Relaxed structures from a DFT study of these cases:
- Ca on Ga's site with added H near the interface of Al2O3 on GaN(0001)
- Ca on Ga's site near the interface of Al2O3 on GaN(0001)

They can include metastable forms and reference structures, such as a clean host or a free molecule. Learned potentials proposed many of the starting structures, and made any amorphous part.

A periodic cell (Al52CaGa74H5N75O79), relaxed in HSE06:
286
Lattice="11.4785 0 0 -0.4415 11.47 0 -0.3313 -0.3754 23.6772" pbc="T T T"
N 7.859 5.5 0.033
N 0.791 10.088 0.032
N 8.738 2.46 0.108
N 2.525 4.007 0.057
N 10.952 4.786 0.115
N 6.959 8.556 0.143
N 6.538 0.173 0.221
N 0.333 1.688 0.184
N 4.747 6.268 0.165
N 1.681 7.064 0.246
N 3.902 9.366 0.181
N 10.044 7.835 0.287
N 9.154 10.892 0.277
Ga 5.159 1.484 0.662
Ga 2.155 2.199 0.686
Ga 7.353 3.741 0.668
Ga 4.307 4.471 0.74
Ga 2.542 10.628 0.739
Ga 8.297 0.733 0.844
Ga 10.474 3.01 0.763
Ga 1.224 5.243 0.789
Ga 9.576 6.005 0.795
Ga 6.554 6.753 0.767
Ga 3.478 7.574 0.812
Ga 0.342 8.359 0.833
Ga 5.667 9.831 0.819
Ga 10.966 11.338 0.796
Ga 8.681 9.085 0.876
N 5.187 1.445 2.646
N 2.113 2.206 2.65
N 10.5 2.976 2.708
N 7.395 3.731 2.663
N 4.307 4.491 2.699
N 1.229 5.261 2.728
N 9.612 6.015 2.739
N 6.531 6.788 2.722
N 3.439 7.561 2.742
N 5.651 9.856 2.749
N 2.539 10.622 2.699
N 10.956 11.374 2.734
N 8.285 0.695 2.765
N 0.356 8.332 2.763
N 8.721 9.091 2.791
Ga 3.432 0.941 3.323
Ga 0.356 1.703 3.341
Ga 5.639 3.216 3.32
Ga 2.549 3.975 3.349
Ga 7.841 5.5 3.349
Ga 4.763 6.272 3.349
Ga 6.506 0.186 3.356
Ga 8.727 2.486 3.359
Ga 10.943 4.752 3.376
Ga 1.676 7.041 3.382
Ga 10.057 7.804 3.377
Ga 6.958 8.569 3.396
Ga 3.872 9.354 3.357
Ga 0.796 10.112 3.413
Ga 9.175 10.884 3.382
N 6.514 0.18 5.303
N 3.429 0.946 5.271
N 0.351 1.709 5.287
N 8.741 2.469 5.314
N 5.646 3.224 5.278
N 2.546 3.978 5.306
N 10.945 4.753 5.327
N 7.849 5.513 5.298
N 4.765 6.284 5.302
N 1.677 7.028 5.32
N 10.056 7.802 5.317
N 6.973 8.581 5.336
N 3.881 9.342 5.297
N 9.171 10.877 5.318
N 0.786 10.104 5.358
Ga 8.286 0.679 5.946
Ga 5.185 1.448 5.932
Ga 7.407 3.736 5.936
Ga 4.317 4.495 5.913
Ga 6.534 6.791 5.938
Ga 3.436 7.563 5.936
Ga 5.641 9.863 5.943
Ga 11.373 -0.065 5.973
Ga 2.106 2.193 5.955
Ga 10.511 2.966 5.963
Ga 1.23 5.252 5.974
Ga 9.61 6.023 5.951
Ga 0.345 8.296 5.984
Ga 8.754 9.091 5.957
Ga 2.572 10.632 5.959
N 2.722 10.672 7.85
N 11.264 0.047 7.867
N 8.257 0.683 7.9
N 5.199 1.48 7.88
N 2.101 2.182 7.926
N 10.502 2.993 7.927
N 7.412 3.74 7.886
N 4.317 4.508 7.862
N 1.234 5.204 7.949
N 9.578 5.994 7.903
N 6.545 6.807 7.888
N 3.436 7.563 7.894
N 0.315 8.123 7.884
N 8.784 9.089 7.916
N 5.685 9.865 7.893
Ga 6.5 0.201 8.525
Ga 3.462 0.932 8.542
Ga 8.735 2.456 8.512
Ga 5.646 3.243 8.486
Ga 2.584 3.948 8.529
Ga 7.834 5.513 8.543
Ga 4.774 6.294 8.474
Ga 1.681 7.001 8.533
Ga 10.063 7.746 8.545
Ga 7.008 8.604 8.497
Ga 3.911 9.363 8.496
Ga 9.169 10.908 8.534
Ga 0.32 1.702 8.582
Ga 10.905 4.763 8.558
Ca 0.786 10.098 8.789
N 5.638 3.252 10.417
N 4.792 6.309 10.406
N 7.016 8.653 10.439
N 6.49 0.238 10.485
N 3.406 0.913 10.53
N 8.743 2.451 10.459
N 2.613 3.947 10.503
N 10.88 4.743 10.547
N 7.81 5.519 10.515
N 1.715 6.989 10.549
N 10.066 7.727 10.529
N 3.878 9.359 10.465
N 9.232 10.876 10.516
N 0.346 1.631 10.629
Ga 7.393 3.708 11.041
Ga 1.237 5.176 10.998
Ga 5.667 9.907 11.039
Ga 8.274 0.675 11.145
Ga 5.166 1.523 11.146
Ga 10.468 2.938 11.127
Ga 4.385 4.546 11.061
Ga 6.521 6.863 11.061
Ga 3.501 7.572 11.068
Ga 8.794 9.098 11.085
N 0.845 9.953 11.113
Ga 2.131 2.197 11.207
Ga 9.52 5.995 11.266
Ga 0.312 8.057 11.303
Ga 2.694 10.633 11.279
Ga 11.314 -0.104 11.403
H 0.808 9.994 12.141
H 8.348 0.629 12.687
O 1.086 5.021 12.837
O 6.607 7.395 12.826
O 4.828 1.912 12.923
O 7.317 3.362 12.866
O 4.765 4.76 12.917
O 3.903 7.51 12.874
O 9.109 8.977 12.926
O 5.348 9.993 12.86
O 1.835 2.439 13.052
O 10.388 2.994 13.076
O 9.046 6.146 13.138
O 0.228 7.829 13.21
O -0.297 10.807 13.219
O 2.593 10.859 13.163
Al 5.6 3.289 13.737
Al 8.162 7.687 13.66
Al 0.497 3.582 13.786
Al 5.319 8.378 13.797
Al 8.716 2.902 13.888
Al 4.051 6.072 13.899
Al 4.219 10.886 13.949
Al 0.847 6.353 13.967
Al 10.555 9.215 14.141
Al 1.148 11.18 14.425
Al 2.814 2.412 14.555
O 2.456 6.182 14.744
O 8.645 1.329 14.754
O -0.293 5.228 14.838
O 6.981 8.627 14.847
Al 9.34 5.743 14.921
O 5.513 0.493 15.03
O 4.12 3.566 15.009
O 5.099 6.861 15.048
O 4.301 9.421 14.978
O 9.637 7.644 15.113
O 6.653 2.982 15.22
O 8.958 4.03 15.174
O 0.418 0.79 15.283
O 3.008 0.775 15.279
O 0.703 9.618 15.257
O 9.434 10.266 15.264
Al 10.139 0.526 15.408
O 1.338 3.157 15.351
Al 7.013 1.186 15.598
O 7.536 5.956 15.674
Al 7.948 9.649 15.953
Al 6.504 7.33 16.123
Al 7.451 4.235 16.284
Al 4.484 0.861 16.522
Al 2.455 6.511 16.484
Al -0.133 5.12 16.641
O 7.23 11.1 16.558
Al 0.613 2.024 16.679
Al 4.331 3.958 16.737
Al 4.091 9.175 16.667
O 10.292 1.537 16.841
O 0.754 6.6 16.804
O 2.62 8.227 16.83
Al 0.964 9.017 16.896
O 9.745 5.839 16.965
Al 9.596 7.618 17.037
O 7.952 8.284 17.089
O 6.142 1.455 17.212
O 3.801 2.376 17.32
O 5.909 4.524 17.369
O 3.208 5.218 17.405
O 5.332 8.056 17.35
O 10.747 8.9 17.448
O 0.074 3.628 17.52
O 3.983 10.763 17.465
O 8.489 3.847 17.772
Al 7.118 0.362 18.079
Al 9.486 2.463 18.058
O 1.474 1.426 18.168
O 1.535 9.838 18.466
Al 9.056 5.372 18.708
O 8.466 1.174 18.769
Al 3.308 2.334 19.02
O 9.679 7.217 19.007
Al 5.065 7.684 19.067
Al 10.269 9.322 19.126
Al 1.527 -0.024 19.202
Al 5.887 4.647 19.202
O 5.896 10.789 19.256
O -0.641 11.036 19.309
Al 0.309 3.474 19.38
O 2.143 3.692 19.383
Al 2.917 5.336 19.377
O 4.637 6.017 19.406
O 1.649 6.65 19.432
O 3.734 8.813 19.418
O 8.676 10.128 19.36
Al 4.08 10.649 19.367
O 10.528 2.223 19.491
O 10.696 4.968 19.456
O 3.385 0.595 19.592
Al 9.851 0.51 19.685
O 4.818 3.278 19.683
O 7.528 5.212 19.708
Al 1.929 8.451 19.653
Al -0.217 6.673 19.828
O 6.489 8.102 19.939
Al 7.109 9.69 19.872
O 0.1 8.504 20.084
O 1.576 -0.289 21.129
O 6.732 2.099 21.343
O 0.525 3.625 21.302
O 3.038 5.157 21.299
O 3.965 10.618 21.318
O 9.316 0.636 21.412
O 3.394 2.284 21.523
O 5.799 4.784 21.529
O 2.031 8.645 21.466
Al 5.243 2.95 21.564
O 8.955 3.862 21.581
O 10.773 6.322 21.561
O 7.239 9.76 21.636
Al 3.154 0.453 21.675
Al 7.596 5.136 21.658
O 8.015 6.925 21.723
O 4.822 7.646 21.736
O 10.02 9.267 21.736
Al 2.229 3.651 21.842
Al 0.471 9.592 21.77
Al 8.341 2.141 21.905
Al 10.6 4.521 21.913
Al 6.626 8.071 21.89
Al 4.473 5.902 21.987
Al 3.654 9.003 22.009
Al 9.62 7.531 22.144
Al 8.761 10.481 22.14
H -0.025 1.29 22.843
H 6.244 -0.234 22.88
H 1.345 6.719 22.906
N 3.09 0.513 23.64
N 5.255 2.868 23.639

A periodic cell (Al52CaGa74H4N75O79, charge -1), relaxed in r2SCAN:
285
Lattice="11.4785 0 0 -0.4415 11.47 0 -0.3313 -0.3754 23.6772" pbc="T T T"
N 7.862 5.5 0.026
N 0.793 10.089 0.025
N 8.74 2.46 0.095
N 2.527 4.009 0.065
N 10.954 4.788 0.106
N 6.963 8.554 0.136
N 6.541 0.174 0.211
N 0.335 1.688 0.175
N 4.752 6.265 0.156
N 1.684 7.064 0.238
N 3.907 9.367 0.181
N 10.048 7.835 0.281
N 9.156 10.891 0.275
Ga 5.162 1.485 0.662
Ga 2.158 2.198 0.687
Ga 7.356 3.74 0.668
Ga 4.312 4.47 0.744
Ga 2.543 10.628 0.741
Ga 8.299 0.736 0.839
Ga 10.474 3.012 0.757
Ga 1.223 5.244 0.789
Ga 9.578 6.004 0.793
Ga 6.557 6.752 0.767
Ga 3.483 7.572 0.806
Ga 0.345 8.361 0.831
Ga 5.673 9.831 0.816
Ga 10.968 11.338 0.794
Ga 8.683 9.083 0.873
N 5.19 1.447 2.642
N 2.114 2.209 2.645
N 10.499 2.98 2.701
N 7.396 3.732 2.66
N 4.309 4.492 2.7
N 1.228 5.262 2.724
N 9.613 6.015 2.735
N 6.532 6.789 2.72
N 3.443 7.56 2.733
N 5.656 9.858 2.744
N 2.54 10.623 2.699
N 10.956 11.376 2.731
N 8.284 0.699 2.759
N 0.358 8.335 2.76
N 8.721 9.091 2.785
Ga 3.434 0.946 3.322
Ga 0.356 1.709 3.339
Ga 5.642 3.217 3.327
Ga 6.506 0.188 3.362
Ga 8.728 2.488 3.364
Ga 2.55 3.977 3.354
Ga 10.944 4.754 3.382
Ga 7.842 5.501 3.355
Ga 4.765 6.274 3.354
Ga 1.68 7.041 3.379
Ga 10.055 7.804 3.375
Ga 6.96 8.57 3.402
Ga 3.877 9.353 3.354
Ga 0.797 10.115 3.422
Ga 9.172 10.885 3.379
N 6.511 0.182 5.305
N 3.431 0.956 5.262
N 0.351 1.721 5.277
N 8.742 2.472 5.316
N 5.647 3.227 5.28
N 2.546 3.981 5.307
N 10.945 4.759 5.329
N 7.849 5.515 5.3
N 4.765 6.287 5.303
N 1.682 7.026 5.309
N 10.048 7.803 5.306
N 6.973 8.584 5.337
N 3.886 9.34 5.286
N 9.161 10.879 5.308
N 0.785 10.108 5.37
Ga 5.183 1.452 5.946
Ga 7.408 3.738 5.948
Ga 4.317 4.498 5.924
Ga 6.534 6.794 5.948
Ga 3.434 7.567 5.945
Ga 2.59 10.641 5.949
Ga 11.357 -0.047 5.963
Ga 8.283 0.681 5.959
Ga 2.105 2.196 5.964
Ga 10.511 2.972 5.977
Ga 1.231 5.257 5.988
Ga 9.609 6.028 5.965
Ga 0.34 8.279 5.971
Ga 8.755 9.094 5.968
Ga 5.64 9.865 5.958
N 11.215 0.096 7.839
N 2.779 10.694 7.822
N 8.244 0.689 7.906
N 5.197 1.492 7.888
N 2.099 2.182 7.928
N 10.499 3.006 7.932
N 7.411 3.744 7.893
N 4.317 4.513 7.868
N 9.57 6 7.911
N 6.543 6.811 7.892
N 3.431 7.571 7.896
N 0.299 8.069 7.851
N 8.788 9.094 7.92
N 5.688 9.866 7.901
N 1.237 5.205 7.956
Ga 6.492 0.207 8.543
Ga 8.734 2.457 8.527
Ga 5.646 3.248 8.504
Ga 2.582 3.948 8.542
Ga 4.769 6.302 8.484
Ga 7.011 8.609 8.512
Ga 3.91 9.369 8.525
Ga 3.461 0.935 8.571
Ga 0.317 1.709 8.606
Ga 10.903 4.772 8.571
Ga 7.831 5.517 8.557
Ga 1.677 7.008 8.562
Ga 10.066 7.751 8.575
Ca 0.781 10.102 8.61
Ga 9.161 10.917 8.56
N 5.636 3.252 10.433
N 4.787 6.316 10.411
N 7.006 8.657 10.449
N 6.487 0.244 10.498
N 3.401 0.91 10.547
N 8.741 2.451 10.472
N 2.607 3.96 10.511
N 7.814 5.526 10.523
N 10.079 7.743 10.547
N 3.863 9.371 10.483
N 9.228 10.888 10.526
N 0.346 1.631 10.628
N 10.879 4.743 10.555
N 1.702 7.012 10.566
N 0.814 9.989 10.855
Ga 1.23 5.204 11.003
Ga 5.644 9.915 11.047
Ga 10.477 2.924 11.13
Ga 7.396 3.713 11.051
Ga 4.379 4.553 11.065
Ga 6.518 6.866 11.067
Ga 3.489 7.584 11.078
Ga 8.794 9.108 11.085
Ga 8.283 0.665 11.165
Ga 5.148 1.515 11.164
Ga 2.123 2.196 11.206
Ga 9.537 6.016 11.268
Ga 0.35 8.219 11.307
Ga 2.547 10.598 11.271
Ga -0.507 11.265 11.368
H 8.304 0.632 12.703
O 1.099 5.028 12.842
O 6.596 7.379 12.838
O 4.819 1.929 12.945
O 7.323 3.377 12.882
O 4.769 4.773 12.916
O 3.889 7.503 12.888
O 9.086 8.979 12.931
O 5.362 9.983 12.875
O 1.835 2.45 13.061
O 10.393 2.998 13.083
O 9.035 6.134 13.138
O 0.211 7.851 13.223
O -0.319 10.799 13.213
O 2.586 10.873 13.163
Al 5.607 3.309 13.738
Al 8.156 7.682 13.659
Al 0.503 3.588 13.785
Al 5.308 8.366 13.799
Al 8.731 2.896 13.884
Al 4.026 6.06 13.915
Al 4.211 10.875 13.935
Al 0.833 6.371 13.951
Al 10.571 9.228 14.091
Al 1.14 11.172 14.349
Al 2.823 2.426 14.556
O 8.649 1.325 14.76
O -0.304 5.236 14.831
O 2.429 6.195 14.765
Al 9.332 5.733 14.91
O 6.971 8.613 14.861
O 5.519 0.471 15.025
O 4.113 3.609 15.005
O 4.277 9.407 14.976
O 5.085 6.842 15.063
O 9.63 7.62 15.117
O 0.429 0.806 15.236
O 6.64 2.977 15.233
O 8.972 4.011 15.189
O 3.013 0.799 15.29
O 0.725 9.649 15.26
O 9.439 10.241 15.267
Al 10.154 0.502 15.371
O 1.338 3.18 15.373
Al 7.013 1.175 15.594
O 7.528 5.934 15.668
Al 7.948 9.637 15.96
Al 6.499 7.31 16.126
Al 7.457 4.217 16.293
Al 4.478 0.856 16.507
Al 2.422 6.495 16.509
Al -0.159 5.06 16.628
O 7.224 11.087 16.566
Al 0.615 1.989 16.658
Al 4.344 3.972 16.733
Al 4.073 9.161 16.662
O 10.305 1.448 16.853
O 0.75 6.488 16.905
O 2.588 8.22 16.855
Al 0.981 9.111 16.904
O 9.733 5.824 16.979
Al 9.615 7.61 17.018
O 7.963 8.268 17.101
O 6.135 1.45 17.213
O 3.809 2.387 17.306
O 5.92 4.528 17.378
O 3.231 5.225 17.422
O 5.325 8.052 17.35
O 10.775 8.889 17.447
O -0.018 3.561 17.523
O 3.972 10.756 17.46
O 8.493 3.822 17.782
Al 9.538 2.457 18.038
Al 7.127 0.371 18.081
O 1.489 1.418 18.155
O 1.559 9.867 18.484
Al 9.059 5.364 18.702
O 8.474 1.186 18.768
Al 3.299 2.332 18.993
O 9.695 7.229 19.019
Al 5.069 7.679 19.064
Al 10.261 9.295 19.124
Al 1.523 -0.014 19.218
Al 5.892 4.643 19.206
O 8.673 10.123 19.344
O 5.896 10.794 19.255
O -0.638 11.017 19.312
Al 0.305 3.462 19.387
O 2.131 3.691 19.356
Al 2.924 5.329 19.372
O 4.646 6.015 19.427
O 3.744 8.813 19.423
Al 4.081 10.654 19.357
O 10.544 2.198 19.51
O 10.7 4.958 19.468
O 1.671 6.649 19.461
O 3.393 0.606 19.6
Al 9.851 0.496 19.674
O 4.809 3.277 19.68
O 7.533 5.216 19.707
Al 1.942 8.451 19.653
Al -0.195 6.668 19.818
O 6.498 8.093 19.933
Al 7.107 9.688 19.86
O 0.116 8.507 20.082
O 1.575 -0.275 21.137
O 6.729 2.085 21.332
O 0.532 3.614 21.308
O 3.041 5.143 21.299
O 3.974 10.623 21.32
O 9.316 0.627 21.407
O 3.396 2.288 21.537
O 5.806 4.777 21.524
O 2.04 8.655 21.47
Al 5.24 2.942 21.557
O 8.958 3.858 21.57
O 10.791 6.324 21.559
O 7.237 9.76 21.628
Al 3.163 0.459 21.675
Al 7.602 5.135 21.652
O 8.024 6.924 21.718
O 4.828 7.646 21.734
O 10.019 9.265 21.727
Al 0.473 9.593 21.763
Al 8.345 2.134 21.889
Al 2.231 3.647 21.858
Al 10.605 4.521 21.902
Al 6.631 8.069 21.883
Al 4.477 5.899 21.975
Al 3.665 9.007 22.01
Al 9.63 7.528 22.137
Al 8.759 10.479 22.138
H -0.02 1.288 22.831
H 6.245 -0.23 22.867
H 1.346 6.718 22.896
N 3.093 0.512 23.64
N 5.259 2.868 23.633

A periodic cell (Al52CaGa74H4N75O79, charge +1), relaxed in HSE06:
285
Lattice="11.4785 0 0 -0.4415 11.47 0 -0.3313 -0.3754 23.6772" pbc="T T T"
N 7.879 5.503 0.044
N 0.804 10.096 0.033
N 8.757 2.461 0.12
N 2.541 4.007 0.064
N 10.971 4.788 0.13
N 6.971 8.559 0.148
N 6.55 0.178 0.227
N 0.345 1.692 0.192
N 4.758 6.273 0.166
N 3.914 9.372 0.185
N 1.694 7.07 0.25
N 10.06 7.839 0.287
N 9.167 10.893 0.278
Ga 5.171 1.487 0.668
Ga 2.166 2.2 0.696
Ga 7.372 3.745 0.678
Ga 4.32 4.479 0.749
Ga 2.553 10.635 0.742
Ga 8.31 0.734 0.85
Ga 10.489 3.014 0.78
Ga 1.242 5.25 0.798
Ga 9.593 6.012 0.804
Ga 6.566 6.756 0.772
Ga 3.489 7.581 0.817
Ga 0.354 8.367 0.837
Ga 5.678 9.836 0.824
Ga 10.976 11.343 0.801
Ga 8.694 9.088 0.879
N 5.188 1.457 2.652
N 2.115 2.217 2.661
N 10.504 2.988 2.724
N 7.397 3.744 2.67
N 4.309 4.504 2.707
N 1.234 5.276 2.736
N 9.615 6.029 2.748
N 6.532 6.8 2.728
N 3.441 7.574 2.749
N 2.542 10.635 2.703
N 10.957 11.386 2.74
N 8.288 0.704 2.774
N 0.359 8.346 2.767
N 8.724 9.103 2.798
N 5.652 9.867 2.756
Ga 3.434 0.951 3.329
Ga 5.64 3.229 3.324
Ga 6.506 0.197 3.36
Ga 0.357 1.712 3.352
Ga 8.726 2.498 3.361
Ga 2.551 3.99 3.353
Ga 10.947 4.768 3.379
Ga 7.843 5.514 3.354
Ga 4.764 6.288 3.355
Ga 1.677 7.058 3.389
Ga 10.061 7.819 3.383
Ga 6.959 8.582 3.401
Ga 3.872 9.368 3.364
Ga 0.798 10.126 3.415
Ga 9.179 10.896 3.391
N 6.502 0.197 5.311
N 3.42 0.961 5.279
N 0.342 1.723 5.305
N 8.727 2.489 5.317
N 5.635 3.242 5.284
N 2.537 4.002 5.312
N 10.938 4.778 5.332
N 7.84 5.535 5.306
N 4.754 6.307 5.311
N 1.666 7.055 5.331
N 10.053 7.825 5.326
N 6.961 8.603 5.346
N 3.869 9.364 5.309
N 9.167 10.897 5.335
N 0.778 10.124 5.36
Ga 8.271 0.7 5.94
Ga 5.173 1.467 5.935
Ga 2.103 2.217 5.95
Ga 10.496 2.992 5.949
Ga 7.394 3.758 5.934
Ga 4.309 4.518 5.914
Ga 6.523 6.812 5.942
Ga 3.424 7.586 5.946
Ga 11.374 -0.056 5.99
Ga 1.222 5.28 5.975
Ga 9.601 6.048 5.952
Ga 0.337 8.326 5.996
Ga 8.743 9.106 5.958
Ga 5.627 9.883 5.952
Ga 2.555 10.65 5.969
N 11.273 0.045 7.906
N 8.23 0.709 7.901
N 5.17 1.501 7.889
N 2.093 2.218 7.924
N 10.475 3.028 7.913
N 7.388 3.766 7.889
N 4.302 4.538 7.865
N 9.562 6.033 7.909
N 6.524 6.833 7.897
N 3.412 7.594 7.913
N 0.302 8.183 7.905
N 8.762 9.107 7.922
N 5.653 9.889 7.915
N 2.674 10.69 7.867
N 1.215 5.247 7.959
Ga 6.47 0.228 8.531
Ga 3.432 0.949 8.549
Ga 0.306 1.751 8.525
Ga 8.709 2.484 8.5
Ga 5.621 3.266 8.487
Ga 2.568 3.989 8.521
Ga 10.886 4.797 8.547
Ga 7.818 5.539 8.537
Ga 4.751 6.323 8.476
Ga 6.986 8.628 8.501
Ga 3.876 9.393 8.514
Ga 9.136 10.925 8.501
Ga 1.655 7.044 8.55
Ga 10.053 7.781 8.559
Ca 0.788 10.11 8.89
N 8.707 2.48 10.449
N 5.599 3.271 10.424
N 4.758 6.345 10.411
N 6.988 8.684 10.449
N 6.43 0.267 10.502
N 2.587 4.008 10.494
N 10.857 4.795 10.54
N 7.792 5.543 10.513
N 3.791 9.404 10.505
N 9.154 10.9 10.498
N 3.345 0.92 10.551
N 0.32 1.742 10.565
N 1.663 7.077 10.595
N 10.062 7.775 10.557
Ga 7.356 3.736 11.039
Ga 1.207 5.232 11.003
Ga 6.497 6.883 11.039
Ga 5.622 9.927 11.038
Ga 8.206 0.719 11.139
Ga 10.419 3.011 11.107
Ga 4.361 4.58 11.065
Ga 3.472 7.6 11.102
Ga 8.771 9.118 11.11
Ga 11.214 0.063 11.183
Ga 5.104 1.555 11.168
Ga 2.111 2.256 11.176
Ga 9.501 6.028 11.263
Ga 0.271 8.12 11.436
N 0.696 10.084 11.434
Ga 2.628 10.668 11.39
H 8.338 0.639 12.674
O 0.103 10.648 12.715
O 1.072 4.988 12.836
O 6.613 7.363 12.811
O 4.74 1.968 12.949
O 7.29 3.355 12.861
O 4.755 4.767 12.918
O 3.902 7.507 12.902
O 5.412 9.95 12.875
O 1.837 2.432 13.012
O 10.362 2.977 13.045
O 9.163 8.932 12.951
O 9.054 6.125 13.154
O 2.694 10.841 13.244
O 0.219 7.764 13.305
Al 8.153 7.644 13.642
Al 5.592 3.308 13.753
Al 0.487 3.522 13.765
Al 5.352 8.323 13.808
Al 8.693 2.88 13.871
Al 4.05 6.057 13.917
Al 0.855 6.269 14.014
Al 4.318 10.807 13.981
Al 10.557 8.973 14.267
Al 1.27 11.153 14.405
Al 2.869 2.396 14.484
O 8.614 1.293 14.714
O 2.466 6.137 14.766
O 7.021 8.571 14.841
O 0.342 0.724 14.916
O -0.297 5.154 14.851
Al 9.34 5.692 14.942
O 5.484 0.503 15.033
O 4.126 3.57 15.028
O 5.128 6.824 15.048
O 4.376 9.375 15.014
O 6.651 2.962 15.223
O 8.96 3.978 15.174
O 9.681 7.583 15.16
O 0.685 9.623 15.223
O 9.461 10.21 15.193
Al 10.113 0.481 15.311
O 2.956 0.796 15.33
O 1.351 3.09 15.312
Al 7.003 1.167 15.596
O 7.553 5.914 15.677
Al 7.978 9.607 15.944
Al 6.525 7.288 16.137
Al 7.468 4.19 16.304
Al 2.451 6.481 16.506
O 7.253 11.065 16.519
Al 4.47 0.853 16.555
Al 0.656 1.944 16.575
O 10.367 1.452 16.736
Al -0.14 5.049 16.653
Al 4.106 9.136 16.697
Al 4.349 3.943 16.758
O 0.755 6.519 16.814
O 2.605 8.213 16.79
Al 0.978 9.046 16.896
O 9.744 5.786 16.967
Al 9.615 7.565 17.099
O 7.975 8.25 17.087
O 6.163 1.414 17.215
O 3.843 2.371 17.379
O 5.936 4.505 17.384
O 3.233 5.207 17.425
O 5.344 8.009 17.36
O 10.763 8.881 17.437
O 0.041 3.53 17.496
O 3.987 10.738 17.464
O 8.533 3.777 17.77
O 1.459 1.256 17.984
Al 9.62 2.427 17.981
Al 7.176 0.334 18.061
O 1.554 9.808 18.461
O 8.555 1.143 18.688
Al 9.086 5.303 18.707
O 9.706 7.183 18.994
Al 3.455 2.349 19.113
Al 5.084 7.663 19.085
Al 10.291 9.305 19.133
Al 1.544 -0.042 19.16
Al 5.934 4.648 19.215
O 5.925 10.78 19.241
O 8.692 10.1 19.347
O -0.617 11 19.332
Al 0.344 3.449 19.379
O 2.179 3.635 19.36
O 10.75 4.944 19.416
Al 2.939 5.312 19.379
O 4.665 5.994 19.42
O 1.679 6.628 19.432
O 3.751 8.799 19.399
Al 4.105 10.639 19.366
O 10.599 2.174 19.47
O 3.399 0.592 19.574
Al 9.883 0.492 19.681
O 4.906 3.272 19.722
O 7.572 5.191 19.711
Al 1.946 8.431 19.658
Al -0.189 6.647 19.822
O 6.51 8.09 19.945
Al 7.128 9.678 19.875
O 0.118 8.472 20.078
O 1.601 -0.295 21.118
O 0.552 3.623 21.299
O 3.065 5.13 21.291
O 3.982 10.612 21.306
O 9.333 0.628 21.403
O 6.764 2.083 21.366
O 3.422 2.279 21.493
O 5.835 4.791 21.547
O 10.78 6.299 21.548
O 2.047 8.641 21.466
Al 5.294 2.955 21.607
O 8.987 3.854 21.586
O 7.257 9.756 21.637
Al 3.168 0.445 21.674
Al 7.63 5.135 21.675
O 8.035 6.924 21.727
O 4.835 7.645 21.732
O 10.042 9.261 21.73
Al 0.489 9.598 21.77
Al 8.373 2.134 21.918
Al 2.251 3.639 21.857
Al 10.627 4.508 21.935
Al 6.643 8.068 21.897
Al 4.492 5.898 21.987
Al 3.669 9.001 22.015
Al 9.643 7.525 22.143
Al 8.78 10.476 22.141
H 6.26 -0.227 22.885
H -0.014 1.296 22.851
H 1.358 6.725 22.91
N 3.103 0.52 23.638
N 5.271 2.874 23.648
